Computed values

[PBEsol] hexagonal Zr3CuAu3Pb2 (P-62m, #189) (remark: doubtful: the cell and its end members may not have kept one structure): Zr3Cu4Pb2–Zr3Au4Pb2 mixing energy (P-62m endmembers as reference) = 7.657 meV/atom